Calculated properties

At the RPBE on r2SCAN+rVV10 geometries level, an MFM capacitor at 0 V (ferroelectric: Pca21 Hf0.5Zr0.5O2 (111), both electrodes: Ir (111)) (6-cation-plane slab with ordered cations, fcc Ir epitaxially strained to the slab, atomically abrupt contacts, no domain walls, zero of polarization at cubic fluorite) (remark: the same calculation in r2SCAN+rVV10 missed its lab check; includes any change in the interface's bonding) shows a Δφ_Bn on switching P from pointing toward the electrode to pointing away from it of -0.14 eV.
At the PBEsol on r2SCAN+rVV10 geometries level, a zero-bias (short-circuit) wurtzite AlN(0001) capacitor with two SrO-terminated SrVO3(001) contacts (8 cation planes thick, cubic perovskite SrVO3 strained to fit the film, single domain) (remark: the same calculation in r2SCAN+rVV10 missed its lab check; an electrode reconstructed; an interface reacted; sensitive to spin; a band edge is near the Fermi level in r2SCAN+rVV10, so carriers may spill into the film; includes any change in the interface's bonding) shows a Δφ_Bn on switching P from pointing toward the electrode to pointing away from it of 3.99 eV.
At the PBEsol with a finer k-mesh on r2SCAN+rVV10 geometries level, an IrAl(001)/KNbO3(001)/IrAl(001) capacitor (P4mm film, Ir-terminated electrodes) under short-circuit boundary conditions (KO-terminated film of 17 cation planes, IrAl electrodes (CsCl structure) coherently strained to the film, sharp interfaces, monodomain) (remark: the same calculation in r2SCAN+rVV10 missed its lab check; the electrode is strained by up to 6.1%; sensitive to the k-mesh; carriers spilled into the film in r2SCAN+rVV10, so barriers and fields reflect a pinned band edge, not the interface; includes any change in the interface's bonding) shows a Δφ_Bn on switching P from pointing toward the electrode to pointing away from it of 0.45 eV.
At the LDA on r2SCAN+rVV10 geometries level, a zero-bias MIM junction of FE Hf0.5Zr0.5O2(001) (Pca2_1) with Ni(110) on both sides (8-cation-plane slab with ordered cations, fcc Ni epitaxially strained to the slab, atomically abrupt contacts, no domain walls, zero of polarization at cubic fluorite) (remark: the same calculation in r2SCAN+rVV10 missed its lab check; includes any change in the interface's bonding) shows a Δφ_Bn on switching P from pointing toward the electrode to pointing away from it of -0.51 eV.
At the TASK on r2SCAN+rVV10 geometries level, a zero-bias MIM junction of FE Hf0.5Zr0.5O2(001) (Pca2_1) with Mo(110) on both sides (8-cation-plane ordered alloy film, ε_biaxial = -2%, Mo (bcc) strained to match, abrupt contacts, single-domain state, P vs. cubic fluorite) (remark: the same calculation in r2SCAN+rVV10 missed its lab check; includes any change in the interface's bonding) shows a Δφ_Bn on switching P from pointing toward the electrode to pointing away from it of -0.10 eV.
According to r2SCAN+rVV10, the Zr(0001)/w-AlN(0001)/Zr(0001) junction in short circuit (8 cation planes thick, hcp Zr strained to fit the film, single domain) (remark: this method missed its lab check; an electrode reconstructed; an interface reacted; includes any change in the interface's bonding) has a Δφ_Bn on switching P from pointing toward the electrode to pointing away from it of -0.52 eV, a switching-induced shift of the electron injection barrier, extrapolated to a thick film (P away from minus toward the electrode) of -0.51 eV and an effective electrode screening length (λ_eff) of -0.017 Å.
At the PBEsol on r2SCAN+rVV10 geometries level, a zero-bias MIM junction of FE Hf0.5Zr0.5O2(001) (Pca2_1) with W(110) on both sides (8 cation planes thick, ordered alloy, bcc W strained to fit the film, abrupt single-domain model, polarization counted from cubic fluorite, with 1/2 O removed and 1/2 N added for each outermost cation at its top interface, at the top electrode) (remark: the same calculation in r2SCAN+rVV10 missed its lab check; includes any change in the interface's bonding) shows a Δφ_Bn on switching P from pointing toward the electrode to pointing away from it of 0.42 eV.
At the PBEsol with a finer k-mesh on r2SCAN+rVV10 geometries level, a zero-bias (short-circuit) wurtzite Al0.67Sc0.33N(0001) capacitor with two SrO-terminated SrNbO3(001) contacts (8 cation planes thick, ordered alloy with zigzag chains of the rarer cation, cubic perovskite SrNbO3 strained to fit the film, abrupt single-domain model) (remark: the same calculation in r2SCAN+rVV10 missed its lab check; an electrode reconstructed; carriers spilled into the film in r2SCAN+rVV10, so barriers and fields reflect a pinned band edge, not the interface; includes any change in the interface's bonding) shows a Δφ_Bn on switching P from pointing toward the electrode to pointing away from it of 2.11 eV.
According to spin-polarized r2SCAN+rVV10 on geometries relaxed without spin, a shorted capacitor of polar (Pca21) HfO2 (001) between Pd(111) electrodes (8 cation planes thick, fcc Pd strained to fit the film, abrupt single-domain model, polarization counted from cubic fluorite) (remark: the same calculation in r2SCAN+rVV10 missed its lab check; the electrode is strained by up to 5.3%; an electrode reconstructed; includes any change in the interface's bonding) has a Δφ_Bn on switching P from pointing toward the electrode to pointing away from it of -0.48 eV.
At the LDA on r2SCAN+rVV10 geometries level, a CoAl(001)/BaTiO3(001)/CoAl(001) capacitor (P4mm film, Co-terminated electrodes) under short-circuit boundary conditions (16 cation planes thick, ending in TiO2 below and BaO above, CsCl-type CoAl strained to fit the film, abrupt single-domain model, at the top electrode) (remark: the same calculation in r2SCAN+rVV10 missed its lab check; carriers spilled into the film in r2SCAN+rVV10, so barriers and fields reflect a pinned band edge, not the interface; sensitive to spin; includes any change in the interface's bonding) shows a Δφ_Bn on switching P from pointing toward the electrode to pointing away from it of 0.55 eV.
According to PBEsol with a finer k-mesh on r2SCAN+rVV10 geometries, the Pt(111)/wz-Al0.67Sc0.33N(0001)/Pt(111) heterostructure under short-circuit conditions (thickness 16 cation planes, cation-ordered alloy (zigzag chains of the less abundant cation), fcc-Pt strained in plane to the ferroelectric, atomically sharp interfaces, monodomain) (remark: the same calculation in r2SCAN+rVV10 missed its lab check; includes any change in the interface's bonding) has a Δφ_Bn on switching P from pointing toward the electrode to pointing away from it of -0.30 eV.
At the spin-polarized r2SCAN+rVV10 on geometries relaxed without spin level, a shorted capacitor of wurtzite Al0.67Sc0.33N (0001) between Ta-ended TaC(111) electrodes (8 cation planes thick, ordered alloy with zigzag chains of the rarer cation, rock-salt TaC strained to fit the film, abrupt single-domain model) (remark: the same calculation in r2SCAN+rVV10 missed its lab check; carriers spilled into the film in r2SCAN+rVV10, so barriers and fields reflect a pinned band edge, not the interface; includes any change in the interface's bonding) shows a Δφ_Bn on switching P from pointing toward the electrode to pointing away from it of 1.24 eV.
At the PBEsol with a finer k-mesh on r2SCAN+rVV10 geometries level, a shorted capacitor of polar (Pca21) ZrO2 (111) between Mo-ended MoN(0001) electrodes (6 cation planes thick, NiAs-type MoN strained to fit the film, abrupt single-domain model, polarization counted from cubic fluorite) (remark: the same calculation in r2SCAN+rVV10 missed its lab check; includes any change in the interface's bonding) shows a Δφ_Bn on switching P from pointing toward the electrode to pointing away from it of 0.20 eV.
At the TASK on r2SCAN+rVV10 geometries level, the Al(111)/wz-Al0.67Sc0.33N(0001)/Al(111) heterostructure under short-circuit conditions (8 cation planes thick, ordered alloy with zigzag chains of the rarer cation, fcc Al strained to fit the film, abrupt single-domain model, with 1/3 O added for each outermost cation at its top interface, at the bottom electrode) (remark: the same calculation in r2SCAN+rVV10 missed its lab check; an electrode reconstructed; includes any change in the interface's bonding) shows a Δφ_Bn on switching P from pointing toward the electrode to pointing away from it of -0.20 eV.
According to LDA on r2SCAN+rVV10 geometries, an orthorhombic (Pca2_1) Hf0.5Zr0.5O2(001) ferroelectric capacitor with B-terminated ZrB2(0001) electrodes at zero bias (8-cation-layer film, cation-ordered, ZrB2 electrodes (AlB2 structure) strained to the film's lattice, monodomain, sharp interfaces, polarization referenced to the cubic fluorite phase) (remark: the same calculation in r2SCAN+rVV10 missed its lab check; includes any change in the interface's bonding) has a Δφ_Bn on switching P from pointing toward the electrode to pointing away from it of -0.35 eV.
At the r2SCAN+rVV10 level, a wurtzite Zn0.67Mg0.33O(0001) film sandwiched between Nb-terminated NbN(111) electrodes under short-circuit conditions (thickness: 8 cation planes, alloy ordering: zigzag chains of the minority cation, electrodes: B1 NbN strained to the film, domain state: single) (remark: this method missed its lab check; an interface reacted; carriers spilled into the film in r2SCAN+rVV10, so barriers and fields reflect a pinned band edge, not the interface; includes any change in the interface's bonding) shows a Δφ_Bn on switching P from pointing toward the electrode to pointing away from it of 0.74 eV, a switching-induced shift of the electron injection barrier, extrapolated to a thick film (P away from minus toward the electrode) of 0.78 eV and an effective electrode screening length (λ_eff) of 0.042 Å.